Simulation summary

Formula & Symmetry & System & Theory & Average isomer shift relative to Ir metal [mm/s] \\
\hline
ZrIr$_4$Si$_2$ (zirconium iridium silicide) & No. 62 & iridium-193 Mössbauer spectra & r²SCAN & -0.23 \\
Mg$_4$Ir$_7$Si$_6$ (magnesium iridium silicide) & No. 229 & iridium-193 Mössbauer spectra & r²SCAN & 0.00 \\
IrSe$_2$ (iridium selenide) & No. 62 & iridium-193 Mössbauer spectra & r²SCAN & -0.63 \\
CrCoIr$_6$ intermetallic & No. 187 & iridium-193 Mössbauer spectra & r²SCAN & 0.44 \\